G₀W₀@r²SCAN run on In2AlP3 in Imm2, start: r²SCAN, carriers: holes finished: hole mass mh at the G_0W_0 level (min. over directions) = 0.23 m_e, maximum directional hole effective mass (G₀W₀) = 1.66 m_e, assured hole density-of-states effective mass (G0W0) = 0.62 m_e, p-type Fermi surface complexity factor Nv*K* from G0W0 = 1.6, assured hole Fermi-surface complexity factor Nv*K* at the G₀W₀ level = 1.6
G₀W₀@HSE06 run on beta-InSe, start: HSE06, carriers: holes finished: hole mass mh at the G_0W_0 level (min. over directions) = 0.12 m_e, maximum directional hole effective mass (G₀W₀) = 1.44 m_e, assured hole density-of-states effective mass (G0W0) = 0.60 m_e, p-type Fermi surface complexity factor Nv*K* from G0W0 = 2.6, assured hole Fermi-surface complexity factor Nv*K* at the G₀W₀ level = 2.6